Simulation summary

According to GGA-PBEsol, cubic LaPo [Fm-3m] has a DOS within ~0.4 eV of EF of 0.741 states/eV per atom and a highest Γ-point phonon frequency of the simulation cell of 134.0 cm-1.
According to SOGGA, Ti2Fe3S4 [Cm] has a DOS within ~0.4 eV of EF of 0.714 states/eV per atom, a degree of spin polarisation around EF of -27.30 %, a largest local magnetic moment (spin contribution) of 2.049 μB and an energy of mixing ΔE_mix (reference states: Ti5S4 and Fe5S4, both in space group I4/m) of 35.14 meV atom⁻¹.
According to r2SCAN+rVV10, orthorhombic BiTi2Sb3 [Fmm2] has a DOS within ~0.4 eV of EF of 0.398 states/eV per atom.
At the HSE06 hybrid DFT level, trigonal SnWTa2Te8 [P3m1] shows a DOS within ~0.4 eV of EF of 0.461 states/eV per atom.